Calculated properties

We ran derived from r2SCAN and from AFQMC on cohesion (with the RPA's size correction) on AlGeP (P3m1) and found that its volume-normalised AFQMC cohesive energy is 0.1953 eV/Å³.